DFT results

the zirconium impurity at the asymmetric Σ9 CSL boundary on (111)/(1̄1̄5), tilted about [11̄0], in fcc Cu (Cu substitutional site, 1.4 Å off the boundary plane, 1 solute/1.00 nm²) was studied in r²SCAN (remark: this method missed its lab check), where its segregation energy from a substitutional site in bulk Cu (negative if bound) equals -0.62 eV.